r²SCAN molecular dynamics gives the recoil ejection of H from the surface of (0001)-oriented ruthenium with 4.0 × 10¹⁴ hydrogen atoms/cm² added to its bare surface (kick along the outward normal to the H atom, which has 3 H-Ru bonds to the surface and is outermost, 0.76 nm² cell at 0 K, one trajectory after a recoil of 3.101 eV) a H rise (t = 2.28 fs) of 0.54 angstrom, a H rise (t = 4.98 fs) of 1.06 angstrom, a H rise (t = 8.82 fs) of 1.58 angstrom and a H rise (t = 13.66 fs) of 2.02 angstrom. r²SCAN+rVV10 predicts that the etch step (*Ge)(*GeH)(*Si)SiH + H2O(g) → (*Ge)(*Si)SiH(OH) + *GeH2 (H2O breaking the Si-Ge dimer bond) on Si0.5Ge0.5(100)-(2×1), with one H on each dimer atom (at a site where one Si atom starts bonded to H at 1.49, Si at 2.36, Ge at 2.40, Ge at 2.45 Å, 1.22 nm² cell) (remark: one random arrangement of the alloy) has a r(Si-O) at the TS, bond formed of 1.93 angstrom, a r(Ge-H) at the TS, bond formed of 2.34 angstrom, an interatomic O-H distance in the activated complex (bond cleaved by the reaction) of 0.99 angstrom, an interatomic Si-Ge distance in the activated complex (bond cleaved by the reaction) of 3.05 angstrom and a minimum possible magnitude of the TS imaginary frequency of 193 cm⁻¹. r²SCAN on PBEsol geometries gives Al randomly substituted for Nb in Al-Nb compound Al3Nb (No. 139) (D022 structure, 3.1 per 100 lattice sites, or 12% of the Nb sites) an approximate percentage of the projected density of states at E_F on Al atoms of 23 % and an approximate percentage of the projected density of states at E_F on Nb atoms of 77 %. HSE06 (partly with r²SCAN force constants) + T-matrix gives H on O's site in rutile SnO2 (P42/mnm) (charge +1) (remark: not checked against measurements; the defect's scattering is probably a little low; a weak resonance can come from the cell's size) a frequency of resonant phonon scattering of 1.9 THz. ωB97M-V//ωB97X-D3(BJ) predicts that the gas-phase dissociation Cp → C5H4 (SMILES [C]1C=CC=C1) + H (parent molecule: cyclopentadienyl radical) (remark: not checked against measurements) has a BDE(0 K) of 4.85 eV. PBEsol ΔSCF on r²SCAN+rVV10 geometries predicts that a C atom (in C8H23HfN4; bonded to 3 H and N; C-N 1.47 Å; one of 2 alike) of the adsorbed product of the step O-Hf(NEtMe)3* + Me2NNH2 → O-Hf(NEtMe)2(NHNMe2)* + HNEtMe (earlier: Hf(NEtMe)4 binds at O-H and loses NEtMe as HNEtMe) on hydroxylated α-cristobalite SiO2(101) (single silanols, 4.9 OH/nm²) (coverage 0.61 per nm²) (remark: not checked against measurements; the product may have lower forms) has a core-level C 1s binding-energy shift (relative to C bonded to 3 H and N in gaseous Me2NNH2) of -0.10 eV. PBE0-D3(BJ)/SMD//B3LYP-D4 predicts that aqueous-phase scission of the vanadium–oxygen bond in VO(OH)2-OVO(OH)2 (a molecular model for V2O5) by the HF2⁻ ion (3 further explicit waters, etchant at 1 mol/L, a path on which the metal first binds the new group) (remark: this method missed its lab check; the change with temperature is unreliable; the metal has fewer neighbors than in many solids, so may react far more easily than its film; the metal may hold too few waters; ωB97M-V's barriers on metals are below measured ones; forms with a further bridge, which can be much lower, were left out) has a common logarithm of the transition-state theory (TST) rate per bond per second in 1 molar etchant at 80 °C of 6.0. r2SCAN gives a Mo self-interstitial in Al-Mo compound Al8Mo3 (No. 12) (having pushed one Al off its site, cell with β = 101°) a relaxation volume V_rel calculated with a supercell of 220 lattice sites of 25.8 Å3 and a distance from the point-defect atom to the closest molybdenum atom of 2.59 angstrom. r²SCAN ΔSCF gives a Zn atom (neighbours O at 1.89, 1.91, 1.98 and 2.09 Å; nearest metal Zn at 2.68 Å) in InGaZnO4 (amorphous, quench rate = 3 K/ps) (defect-free, quenched sample 2) (remark: not checked against measurements; a learned potential made the glass) a Zn 2p binding energy relative to the average for zinc in the defect-free film of -0.47 eV. RPBE ΔSCF on r²SCAN+rVV10 geometries predicts that an N atom (in C6H18HfN3; bonded to 2 C and Hf; accepting an H bond from N; one of 3 alike) of the adsorbed product of the step N-H* + Hf(NMe2)4 → N-Hf(NMe2)3* + HNMe2 on TiN(111) with a complete NH monolayer at the would-be N positions (coverage 1.08 per nm²) (remark: not checked against measurements; an idealized termination; the product may have lower forms; the hole is probably overscreened in this small cell) has a vacuum-referenced N 1s binding-energy shift (work function of the adsorbate-free surface added) vs. N bonded to 2 C and Hf in gas-phase tetrakis(dimethylamino)hafnium of -2.57 eV. rev-vdW-DF2 predicts that the reaction MoCp(CO)2(NO)* → MoCp(CO)2* + NO* on Mo(110) precovered with 1.1 (Cp) per nm² (1.75 nm² cell) (remark: this method missed its lab check on clean surfaces' barriers; it may split as it lands; only an estimate, as no saddle converged) has an energy barrier for the surface reaction from the adsorbed initial state of 0.57 eV. transition-state theory on PBE0-D3(BJ) predicts that the gas-phase reaction SiPh(OMe)3 + H2O → SiPh(OH)(OMe)2 + MeOH (remark: not checked against measurements; the barrier from the reactants' complex may be much higher) has a base-10 logarithm of the per-molecule reaction rate in s⁻¹ at 200 °C and p(co-reactant) = 100 Pa of -8.9, a base-10 logarithm of the per-molecule reaction rate in s⁻¹ at 300 °C and p(co-reactant) = 100 Pa of -7.1 and a base-10 logarithm of the per-molecule reaction rate in s⁻¹ at 400 °C and p(co-reactant) = 100 Pa of -5.8. HSE06 on r²SCAN+rVV10 geometries gives polar orthorhombic (Pca21) ZrO2 with Ge on 9.38% of the cation sites (stress-free, one quasi-random Zr29Ge3O64 cell, lowest unconstrained path found for polarization reversal in 32 formula units) (remark: not checked against measurements; the polar phase is strongly distorted; the path passes a structure below both polar states) an energy barrier to polarisation reversal, ΔE_b of 0.7 meV per formula unit. CCSD(T)//ωB97X-D3(BJ) gives dissociative electron attachment to gas-phase RuO2F2 yielding RuOF2⁻ + O (remark: not checked against measurements; a large triples correction) a thermodynamic threshold (T = 0 K) of 1.16 eV. r²SCAN+rVV10 predicts that Y-doped SrTiO3 perovskite with 1 Y on Ti sites and 1 interstitial hydrogen per 8 f.u. (lowest arrangement found, stress-free, space group P1, pseudocubic axes a ≤ b ≤ c) (remark: not checked against measurements; the cell is polar, so this may be a frozen ferroelectric's response; omits the quantum motion that keeps real SrTiO3 non-polar; includes local shifts around the defects) has an ionic polarization calculated from formal charges of 21.1 μC/cm2. CCSD(T)//ωB97X-D3(BJ) predicts that dissociative electron ionisation of an isolated GaCl2(OH) molecule into GaCl(OH)⁺, atomic chlorine and 2 outgoing electrons (remark: not checked against measurements) has a thermodynamic threshold (T = 0 K) of 12.19 eV.